Computed values

| formula | space group | method | formation energy [eV per atom] | expt. |
|---|---|---|---|---|
| CoK2O3 | Cmcm, No. 63 | r²SCAN+U | -1.4 | - |
| Ni3GeO5 | P-31m, No. 162 | r²SCAN+U | -1.3 | - |
| Be5Ti4Si3 | Pmn21, No. 31 | r2SCAN meta-GGA | -0.5 | - |
| HgCd3Se4 | P-43m | r²SCAN+rVV10 | -0.6 | - |
| ReNb5Ti4 | P4/m, No. 83 | r2SCAN meta-GGA | -0.1 | - |
| Tc8GeSi | Amm2, No. 38 | r2SCAN meta-GGA | -0.1 | - |
| K22CaCu8O16 | C2 | r²SCAN+U | -1.3 | - |
| TaNi2Nd3O9 | P21/c, No. 14 | r2SCAN meta-GGA | -2.9 | - |
| MoNbN | I41md, No. 109 | r2SCAN meta-GGA | -0.7 | - |
| Na3CN5 | Cm, No. 8 | r2SCAN meta-GGA | -0.3 | - |
| Pb6ZrO8 | P21/c | SCAN | -1.6 | - |
| HgCuAgSiTe4 | I-4, No. 82 | r²SCAN+rVV10 | -0.1 | - |
| Sb2O2ClF | Pc, No. 7 | r²SCAN+rVV10 | -1.6 | - |
| ThIrSb | Pnma | r2SCAN meta-GGA | -1.0 | - |
| BaSF | P4/nmm, No. 129 | r2SCAN meta-GGA | -2.7 | - |
| Sn4Ag3Cu3Si6P12 | R3m, No. 160 | HSE06 hybrid DFT | -0.2 | - |
| Bi2O3 | C2/c, No. 15 | r²SCANh | -1.2 | Bi2O3 (P21/c): formation enthalpy -573.9 kJ/mol |
| Ta2Bi4PbO11Te | Ima2, No. 46 | r2SCAN meta-GGA | -1.9 | - |
| KBa3Bi2In2O12 | R-3m | r2SCAN meta-GGA | -1.9 | - |
| wurtzite MnO | - | r2SCAN meta-GGA | -1.9 | MnO (manganosite, Fm-3m): formation enthalpy -92 kcal/mol, or -1.99 eV/atom (298 K) |
| Pt3AlO6 | R3m | r2SCAN meta-GGA | -1.1 | - |
| In2TiS5 | C2/m | r²SCAN+rVV10 | -1.0 | - |
| MgZnSi | Cmmm | r2SCAN meta-GGA | 0.2 | - |
| LiSbSe2 | Fd-3m, No. 227 | r2SCAN meta-GGA | -0.7 | - |
| Ti2HfAl2O9 | R-3c, No. 167 | r2SCAN meta-GGA | -3.4 | - |
| Nb3Sb2Te5 | I-43m | r2SCAN meta-GGA | -0.5 | - |
| ZrNb2WO20As4 | P4, No. 75 | r2SCAN meta-GGA | -2.1 | - |
| TlTi2C | R-3m, No. 166 | r2SCAN meta-GGA | -0.7 | - |
| Ni3ZnAlGe5 | Immm | DFT (PBEsol) | -0.2 | - |
| Sn2ZrO6 | P42/mnm, No. 136 | r2SCAN meta-GGA | -2.4 | - |
| MoBO4 | I41/amd, No. 141 | r²SCAN+U | -2.2 | - |
| Al3Y3La3LiSe14 | P3, No. 143 | r²SCAN+rVV10 | -1.8 | - |